Computed values

Calculations on a neutral Co-on-Al antisite in Y3CoAl3Si2 (P31m) (27-atom cell) with vdW-DF-cx yield a density of states N(E) averaged over approximately E_F ± 0.4 eV of 0.481 states/eV per atom, a spin polarization near E_F of -12.34 %, a total spin magnetic moment of the cell of 1.549 μ_B and a maximum atom-resolved spin moment of 1.119 μ_B. With mBEEF, we obtain for Fe substituting for Mo in β-MoB2 (R-3m) (1 in 8) a density of states N(E) averaged over approximately E_F ± 0.4 eV of 0.333 states/eV per atom. With r²SCAN+SOC, we obtain for Al substituting for Sn (site 1 of 3) in Ba2CuZn3Sn4 (C222) (1 in 12) (remark: doubtful) a density of states N(E) averaged over approximately E_F ± 0.4 eV of 0.312 states/eV per atom. Calculations on neutral interstitial Ru (Ru_i) in tetragonal SrCoRuGe2 (I-4m2) (25 atoms per supercell) with HSE06 yield a density of states N(E) averaged over approximately E_F ± 0.4 eV of 0.395 states/eV per atom.